When the V(Te) (q = 0) defect (next to 2 Hg and 2 Mg) in Hg3MgSe2Te2 in Pmm2 (32-atom cell, chemical potentials of the pure elements) is calculated with DFT-PBEsol, the formation energy is 1.89 eV.

When V7Rh in Im-3m is calculated with r²SCAN+rVV10, the density of states within about 0.4 eV of the Fermi level is 1.188 states/eV per atom.

We ran DFT (LDA) on the N(O) defect (site 2 of 4) in ZnSc2O4 in R3m (sublattice concentration 1/16) and found that its net spin moment of the cell is 1 μB and its largest spin moment on one atom is 0.599 μB.

When Si substituting for As in H2InAsO5 in P-1 (1 in 4) is calculated with AM05, the net spin moment of the cell is 1 μB and the largest spin moment on one atom is 0.512 μB.

We ran DFT-PBEsol on SnNi2LuLa in Cmmm and found that its volume is 19.7 Å³ per atom.

We ran DFT-HSE06 on ordered MoP1.5As0.5 in Cm and found that its density of states within about 0.4 eV of the Fermi level is 0.124 states/eV per atom.

When InCuSc in P-62m is calculated with DFT-PBEsol (remark: without LO-TO splitting), the highest zone-center phonon is 221 cm⁻¹.

We ran DFT-r2SCAN on the Cl(S) defect in AlGaCu2S4 in I-42m (sublattice concentration 1/16) and found that its theoretical gap between filled and empty levels is 0.000 eV.

When the V(Rh) (q = 0) defect in RhZrMg2 in F-43m (32-atom cell, chemical potentials of the pure elements) is calculated with DFT-HSE06 (remark: doubtful: it includes the strain energy of another functional's geometry), the formation energy is 3.18 eV.

When AgCuSiSSe2 in P21 is calculated with DFT (LDA) (remark: doubtful: it includes the strain energy of another functional's geometry), the formation energy is -0.28 eV per atom.

When Au substituting for Ag (next to 2 Ag, 4 Cu, 2 In and 3 Sn) in Ag3Cu2InSn2 in Pm (1 in 12) is calculated with DFT-PBEsol, the substitution energy is -0.33 eV.

When the (010) Cu2SiTe3 surface in Cc (12.5 Å slab) is calculated with DFT-r2SCAN (remark: doubtful: it includes the strain energy of another functional's geometry), the surface energy is 0.44 J/m².